First-principles data

| Crystal | Symmetry | Case | Method | Remark | Result |
|---|---|---|---|---|---|
| Mn4FeNi5 | P4/mmm | (101) slab, t_film = 10.7 Å | HSE06 | - | E_vac − E_F 3.72 eV |
| BaSrMgH6 | P3m1 | - | WC | doubtful: it includes the strain energy of another functional's geometry | formation enthalpy -0.59 eV/atom |
| Mn3Al10 | P63/mmc | Zn substituting for Mn, 1 in 6 | PBEsol+DMFT | - | maximum long-time d-shell magnetic moment in the paramagnetic phase 0.789 μ_B; instantaneous d-shell moment (maximum over sites) 2.049 μ_B |
| MnNi7 | Fm-3m | Fe_{Mn} defect, substituted fraction x = 1/4 | MACE-MPA-0 (machine-learned potential) | - | substitution energy E_sub 0.10 eV |
| Mg3Nb2O8 | C2/m | Cl_{O} defect (next to 1 Nb), substituted fraction x = 1/16 | PBEsol | - | lattice parameter a 10.37 Å; cell length b 6.125 Å; c 5.211 Å; mean separation between the doped site and its nearest neighbour (NN) 2.346 Å; lattice volume change on a per-atom basis 1.077 % |
| LiBaInCl6 | P312 | neutral H interstitial, 27-atom cell | PBEsol | - | net spin magnetization integrated over the cell 1 μ_B; maximum local spin moment 0.324 μ_B |
| Hf6TiC7 | R-3m | neutral V_{C} defect (site 1 of 4), 42-site supercell, all Δμ = 0 relative to the elemental phases | r2SCAN-L | doubtful: it includes the strain energy of another functional's geometry | E_f 1.09 eV |
| zinc blende ZnSe | - | Ir_{Zn} defect, substituted fraction x = 1/16 | LDA (VWN) | - | net spin magnetization integrated over the cell 3 μ_B; maximum local spin moment 1.333 μ_B |